DFT results

r2SCAN gives trigonal MgZnGeSeBrCl3 (P3m1) a V/N of 25.4 Å³ per atom.
r2SCAN+rVV10 predicts that the (111) surface of Sr3PtBO2N (P4/nmm) has a surface energy γ of 0.87 J m-2.
r2SCAN gives a (001) slab of tetragonal AcRuGe (P4/nmm) a surface energy γ of 0.37 J m-2.
r2SCAN+rVV10 gives a (010) slab of monoclinic Hg2ScIn3Sn2S12 (C2/m) a surface energy γ of 0.76 J m-2.